Computed values

AgZrTi (space group I4mm, no. 107) by PET-OMat-S (machine-learned potential) -> elastic constant C44 57.19 GPa, Poisson's ratio (Hill average) 0.326, longitudinal speed of sound in a polycrystal 4.636 km/s, transverse speed of sound in a polycrystal 2.354 km/s, elastic Debye temperature 292.3 K
ScYTe (space group P4/nmm, no. 129) by MACE-MPA-0 (machine-learned potential) -> elastic constant C44 41.06 GPa, Poisson's ratio (Hill average) 0.291, longitudinal speed of sound in a polycrystal 4.421 km/s, transverse speed of sound in a polycrystal 2.401 km/s, elastic Debye temperature 272.6 K
Ag2HgGeS4 (space group I-42m) by PET-OMAD-S (machine-learned potential) -> elastic constant C44 22.79 GPa, Poisson's ratio (Hill average) 0.379, longitudinal speed of sound in a polycrystal 3.869 km/s, transverse speed of sound in a polycrystal 1.707 km/s, elastic Debye temperature 203.4 K
In4PBiSb2 (space group R3m, no. 160) by PET-OMAD-S (machine-learned potential) -> elastic constant C44 17.32 GPa, Poisson's ratio (Hill average) 0.301, longitudinal speed of sound in a polycrystal 3.392 km/s, transverse speed of sound in a polycrystal 1.809 km/s, elastic Debye temperature 187.8 K
TiTaMoRu (space group P4mm) by SevenNet-l3i5 (machine-learned potential) -> elastic constant C44 61.43 GPa, Poisson's ratio (Hill average) 0.389, longitudinal speed of sound in a polycrystal 5.216 km/s, transverse speed of sound in a polycrystal 2.226 km/s, elastic Debye temperature 298.8 K
Pt2AgCu5 (space group P4/mmm) by EAM (force field) -> elastic constant C44 72.46 GPa, Poisson's ratio (Hill average) 0.366, longitudinal speed of sound in a polycrystal 3.763 km/s, transverse speed of sound in a polycrystal 1.730 km/s, elastic Debye temperature 248.4 K
MgScNO (space group P4/mmm) by PET-OMAD-S (machine-learned potential) -> elastic constant C44 150.1 GPa, Poisson's ratio (Hill average) 0.191, longitudinal speed of sound in a polycrystal 9.691 km/s, transverse speed of sound in a polycrystal 5.989 km/s, elastic Debye temperature 898.9 K
Cd4S2SeTe (space group P3m1) by PBEsol -> elastic constant C44 12.72 GPa, Poisson's ratio (Hill average) 0.368, longitudinal speed of sound in a polycrystal 3.650 km/s, transverse speed of sound in a polycrystal 1.667 km/s, elastic Debye temperature 184.8 K
KYTe2 (space group P-3m1) by PET-OMat-S (machine-learned potential) -> elastic constant C44 14.55 GPa, Poisson's ratio (Hill average) 0.250, longitudinal speed of sound in a polycrystal 3.331 km/s, transverse speed of sound in a polycrystal 1.923 km/s, elastic Debye temperature 191.5 K
ordered In0.8Al0.2P0.8As0.2 (space group I-4m2, no. 119) by PET-OMAD-S (machine-learned potential) -> elastic constant C44 40.20 GPa, Poisson's ratio (Hill average) 0.299, Vickers hardness (empirical estimate) 4.610 GPa, longitudinal speed of sound in a polycrystal 4.817 km/s, transverse speed of sound in a polycrystal 2.582 km/s, elastic Debye temperature 294.2 K
GeSn2S5Se (space group P3m1, no. 156) by MACE-MPA-0+D3(BJ) (machine-learned potential) -> elastic constant C44 7.96 GPa, Poisson's ratio (Hill average) 0.288
V2TiSi2 (space group P4/mbm, no. 127) by PET-MAD-S 1.6 (machine-learned potential) -> elastic constant C44 124.3 GPa, Poisson's ratio (Hill average) 0.203, longitudinal speed of sound in a polycrystal 7.962 km/s, transverse speed of sound in a polycrystal 4.860 km/s, elastic Debye temperature 668.5 K